Computed values

(010) monoclinic Sr$_2$N$_2$F surface (C2/c), d$_{slab}$ = 6.3 Å by DFT-PBEsol → surface energy σ 0.77 J/m²
CdAs2 (P21/c), (100) surface, 9.6 Å film by PET-MAD-S 1.6 (machine-learned potential) → surface energy σ 0.35 J/m²
Rb2LiAlF6 (P-3m1), (11-20) surface, 8.8 Å film by DFT-HSE06 → surface energy σ 0.29 J/m²
(100) orthorhombic ordered BaSe$_{0.8}$Te$_{0.2}$ surface (Immm), d$_{slab}$ = 7.0 Å by DFT-r2SCAN → surface energy σ 0.70 J/m²
(11$\bar{2}$0) trigonal ordered Mg$_{0.5}$Hg$_{0.25}$Zn$_{0.25}$Te surface (P3m1), d$_{slab}$ = 11.2 Å by DFT-r2SCAN → surface energy σ 0.25 J/m²
Ba3Pd2Zn4 (C2/m), (001) surface, 8.8 Å film by PET-OMat-S (machine-learned potential) → surface energy σ 0.35 J/m²
Ti4AgZn (P4/mmm), (110) surface, 4.2 Å film by DFT-PBEsol → surface energy σ 1.95 J/m²
(100) D023 zirconium trialuminide surface (I4/mmm), d$_{slab}$ = 4.0 Å by DFT (LDA) (remark: doubtful: it includes the strain energy of another functional's geometry) → surface energy σ 1.93 J/m²